DFT results

strontium nickel vanadium oxide Sr$_{23}$Ni$_{24}$VO$_{72}$ (P1); r²SCAN+U; crystallographic density D$_{x}$ 5.29 g cm⁻³; formation energy with respect to competing phases 52 meV atom⁻¹
hexagonal GaTe (P6$_{3}$/mmc); r²SCAN+rVV10; exfoliation energy normalised by in-plane area 14.8 meV Å⁻²; exfoliation energy excluding the vdW contribution 2.72 meV Å⁻²